First-principles data

With vdW-DF-cx, we obtain for tetragonal LiNdSi (P4/nmm) (remark: 4f levels left out) a calculated band gap of 0.00 eV. With DD-r2SCANH with spin-orbit coupling, we obtain for trigonal ZnBe<sub>3</sub>Te<sub>4</sub> (P3m1) a calculated band gap of 2.46 eV. Calculations on triclinic BiNb<sub>3</sub>O<sub>10</sub> (P-1) with HSE06 yield a calculated band gap of 2.85 eV. With r2SCAN, we obtain for trigonal BaZr<sub>2</sub>N<sub>3</sub> (P-3m1) a calculated band gap of 0.00 eV. Calculations on tetragonal CuZn<sub>2</sub>GaTe<sub>4</sub> (I-42m) with HSE06 yield a calculated band gap of 1.70 eV. With PBE0, we obtain for trigonal Ba<sub>3</sub>MgSi<sub>2</sub>O<sub>8</sub> (P-3m1) a calculated band gap of 7.34 eV. With HSE06, we obtain for orthorhombic CaLu<sub>2</sub>O<sub>4</sub> (Pnma) a calculated band gap of 5.35 eV. With G0W0 with spin-orbit coupling, we obtain for tetragonal ZnAl<sub>6</sub>As<sub>4</sub>Se<sub>4</sub> (P-42<sub>1</sub>m) a calculated band gap of 2.78 eV. Calculations on LiPb3SiSe4Br3 (P3m1) with HSE06 yield a calculated band gap of 2.83 eV. Calculations on Pr2NiZn (P21/m) with r2SCAN (remark: 4f levels left out) yield a calculated band gap of 0.00 eV. Calculations on tetragonal Ba<sub>4</sub>Au<sub>2</sub>Sc<sub>2</sub>HfO<sub>8</sub> (I4/mmm) with r2SCAN yield a calculated band gap of 1.93 eV. Calculations on chalcopyrite BeSiAs<sub>2</sub> (I-42d) with HSE06 yield a calculated band gap of 1.66 eV. With r2SCAN, we obtain for trigonal SrAs<sub>2</sub>O<sub>6</sub> (P-31m) a calculated band gap of 4.40 eV. With HSE06, we obtain for Cd3Zn7Al4Se15 (P1) a calculated band gap of 2.55 eV. Calculations on CsSbF6 (R-3) with G0W0 with spin-orbit coupling yield a calculated band gap of 10.68 eV. Calculations on monoclinic MgAu<sub>2</sub>P<sub>2</sub>S<sub>6</sub> (C2) with r2SCANh yield a calculated band gap of 2.64 eV. Calculations on Cs2NaLi4SbTe2 (P4/nmm) with HSE06+D3 yield a calculated band gap of 1.74 eV. With DD-RSH-CAM with spin-orbit coupling, we obtain for orthorhombic CuBe<sub>2</sub>AlS<sub>4</sub> (Pmn2<sub>1</sub>) a calculated band gap of 4.71 eV. With HSE06, we obtain for scheelite-type BaWO<sub>4</sub> a calculated band gap of 6.34 eV. With DD-RSH-CAM with spin-orbit coupling, we obtain for rhombohedral NaHgAs<sub>7</sub>O<sub>18</sub> (R3m) a calculated band gap of 5.29 eV. With r2SCANh, we obtain for rhombohedral Ge<sub>23</sub>MoN<sub>32</sub> (R-3m) a calculated band gap of 1.31 eV. Calculations on orthorhombic VTcSi<sub>4</sub> (Cmmm) with r2SCAN yield a calculated band gap of 0.00 eV. Calculations on Ti2O3F2 (Cmmm) with r2SCAN yield a calculated band gap of 3.05 eV. With r2SCAN+rVV10, we obtain for monoclinic BiSi<sub>3</sub>Te<sub>6</sub> (C2/m) a calculated band gap of 1.10 eV. With HSE06, we obtain for PbNbF7 (Pa-3) a calculated band gap of 6.19 eV. Calculations on monoclinic InGa<sub>3</sub>(BO<sub>3</sub>)<sub>4</sub> (P2<sub>1</sub>/c) with G0W0 with spin-orbit coupling yield a calculated band gap of 6.86 eV. Calculations on tetragonal TaNb<sub>2</sub>Sn (P4/nmm) with r2SCAN+rVV10 yield a calculated band gap of 0.00 eV. Calculations on Be5Si3P6Te2 (I-43m) with HSE06 yield a calculated band gap of 1.71 eV. Calculations on hexagonal Rb<sub>3</sub>Ta<sub>3</sub>W<sub>13</sub>S<sub>32</sub> (P-6) with r2SCAN+rVV10 yield a calculated band gap of 1.79 eV. Calculations on orthorhombic ZnBe<sub>2</sub>SeS<sub>2</sub> (Cmc2<sub>1</sub>) with HSE06 yield a calculated band gap of 4.10 eV. With r2SCAN, we obtain for trigonal Ni<sub>6</sub>Pb<sub>3</sub>As<sub>5</sub> (P-3m1) a calculated band gap of 0.00 eV. With r2SCAN+rVV10, we obtain for orthorhombic CsZr<sub>4</sub>N<sub>5</sub> (Cmmm) a calculated band gap of 0.00 eV.